First-principles data

According to r²SCAN+rVV10, the reaction O-W(NtBu)2(NMe2)* + NH3 → O-W(NtBu)2(NH2)* + HNMe2 (co-reactant's ligand exchange; following O-H* + W(NtBu)2(NMe2)2 → O-W(NtBu)2(NMe2)* + HNMe2; the grafted W is bonded to one O of the surface) on α-cristobalite SiO₂(101) with a single-silanol surface concentration of 4.9 × 10¹⁴ cm⁻² (1.63 nm² cell) has a zero-point energy correction to the activation barrier from the adsorbed state of -0.02 eV, a zero-point energy of the transition state relative to that of the isolated reactants of 0.08 eV, a ZPE contribution to the adsorption energy of the intact reactant of 0.10 eV and a zero-point contribution to the reaction energy, with reactants and products each at infinite separation of 0.08 eV.